Calculated properties

Within SG4, Va_As^{×} (next to 2 Al and 2 Ga) in Ga3AlAs2Sb2 (C2, no. 5) (48-atom cell) is found to have a calculated E_LUMO − E_HOMO of 0.000 eV. Within PBEsol, PdNiGe2 (P21/m, no. 11) is found to have a calculated Eg of 0.00 eV. A (100) slab of YMnFeSi2 (I-4m2, no. 119) (5.8 Å film) was studied in PET-OMat-S (machine-learned potential), where its surface energy per unit area equals 1.92 J/m². Hf_Y in YIr2Si2 (Cmme, no. 67) (1 in 6) was studied in r2SCAN, where its energy of substitution equals 1.19 eV.